| Compound | Space group | Functional | Result |
|---|---|---|---|
| NiPt3 | Cmmm | r2SCAN meta-GGA | dNN(Ni–Pt) 2.72 Å; distance between nearest platinum atoms 2.72 Å |
| SrSn(PO₄)₂ | C2/m, No. 12 | r2SCAN meta-GGA | B0 74 GPa |